Simulation summary

compound  space group  method  cell volume per atom [A^3/atom]
Hf2MoPb  P4/mmm  revTPSS  20